Compound, Space group, System, Theory, Result
SrIn2As2, No. 194, [11-20] axis strained uniaxially by -3.6%, DFT (LDA), strain energy 9.826 meV per atom; uniaxial stress σ (positive in tension) -3.240 GPa
TiTaNbCo9, No. 99, "(100) biaxial strain, ε = -1.6%", MACE-MPA-0 (machine-learned potential), strain energy 5.713 meV per atom; avg. in-plane stress (+ = tension) -4.859 GPa
Cd4SSe2Te, P3m1, "+1% biaxial strain in the (0001) plane, other dimensions held", PET-OMat-S (machine-learned potential), strain energy 1.871 meV per atom; avg. in-plane stress (+ = tension) 0.942 GPa
ordered Ge0.25Si0.75, No. 8, "(001) biaxial strain, ε = -2%", GFN1-xTB (tight binding), strain energy 10.06 meV per atom; avg. in-plane stress (+ = tension) -3.673 GPa
SnSb2Te4, -, "freestanding sheet, biaxial strain ε_∥ = -1.5%", DFT-r2SCAN, strain energy 3.703 meV per atom; average in-plane stress (tensile positive) -1.746 N/m
HgCd2S2Se, No. 156, "(0001) biaxial strain, ε = -2.4%", Stillinger-Weber (force field), strain energy 11.74 meV per atom; avg. in-plane stress (+ = tension) -3.113 GPa
Co3Fe, No. 12, "(001) biaxial strain, ε = -2.4%", MEAM (force field), strain energy 11.30 meV per atom; avg. in-plane stress (+ = tension) -7.102 GPa
ordered Hf0.5Zr0.5GeO4, No. 82, "(001) biaxial strain, ε = +1%", SevenNet-l3i5+D3(BJ) (machine-learned potential), strain energy 2.737 meV per atom; avg. in-plane stress (+ = tension) 4.134 GPa
MgZn2SeTe2, No. 44, "(001) biaxial strain, ε = -1.6%", DFT-PBEsol, strain energy 2.752 meV per atom; avg. in-plane stress (+ = tension) -0.984 GPa
Ti3Ta2Ru4Cu, No. 99, "(001) biaxial strain, ε = +1.6%", MACE-MPA-0 (machine-learned potential), strain energy 5.726 meV per atom; avg. in-plane stress (+ = tension) 3.706 GPa
MgZn5S6, No. 8, [001] axis strained uniaxially by +2%, PET-MAD-S 1.6+D3(BJ) (machine-learned potential), strain energy 1.818 meV per atom; uniaxial stress σ (positive in tension) 1.491 GPa
SrNi2Ag3, No. 191, "+1% equibiaxial strain in (0001), other strain components zero", MACE-MPA-0 (machine-learned potential), strain energy 1.647 meV per atom; avg. in-plane stress (+ = tension) 1.325 GPa
TiNb2CN2, No. 107, [001] axis strained uniaxially by -0.8%, PET-OMat-S (machine-learned potential), strain energy 1.026 meV per atom; uniaxial stress σ (positive in tension) -3.839 GPa
BiInSe2Te, -, "freestanding sheet, biaxial strain ε_∥ = +1%", DFT-PBEsol, strain energy 1.204 meV per atom; average in-plane stress (tensile positive) 0.821 N/m
InGaAl2N4, Pm, +2.4% biaxial strain in the (010) plane, PET-MAD-S 1.6 (machine-learned potential), strain energy 16.09 meV per atom; avg. in-plane stress (+ = tension) 8.893 GPa
Sb2Te3, -, "freestanding sheet, biaxial strain ε_∥ = +1.5%", DFT-PBEsol, strain energy 3.277 meV per atom; average in-plane stress (tensile positive) 1.125 N/m
Ba3Si4, No. 136, "(110) biaxial strain, ε = -0.75%", DFT-PBEsol, strain energy 0.781 meV per atom; avg. in-plane stress (+ = tension) -0.520 GPa
SrHfO3, No. 127, "(110) biaxial strain, ε = -4.5%", DFT-PBE, strain energy 73.13 meV per atom; avg. in-plane stress (+ = tension) -20.26 GPa
ordered Ge0.5Si0.5O2, No. 150, "+2% equibiaxial strain in (0001), other strain components zero", PET-OMat-S (machine-learned potential), strain energy 3.154 meV per atom; avg. in-plane stress (+ = tension) 1.416 GPa
ordered Si0.5Ge0.5, No. 25, "(001) biaxial strain, ε = +0.8%", DFT-PBE, strain energy 1.158 meV per atom; avg. in-plane stress (+ = tension) 1.106 GPa
ordered In0.5Ga0.25Al0.25N, No. 8, "(001) biaxial strain, ε = +1%", GFN1-xTB (tight binding), strain energy 1.293 meV per atom; avg. in-plane stress (+ = tension) 1.276 GPa
BaSe3, No. 113, [100] axis strained uniaxially by +3%, DFT (LDA), strain energy 2.512 meV per atom; uniaxial stress σ (positive in tension) 1.099 GPa
ordered Mg0.5Cd0.5Se0.25Te0.75, No. 42, "(001) biaxial strain, ε = +2.4%", PET-OMAD-S+D3(BJ) (machine-learned potential), strain energy 3.347 meV per atom; avg. in-plane stress (+ = tension) 0.741 GPa
ordered Ba0.5Sr0.5ZrO3, No. 123, "(001) biaxial strain, ε = -0.75%", rigid-ion Morse (force field), strain energy 2.330 meV per atom; avg. in-plane stress (+ = tension) -3.458 GPa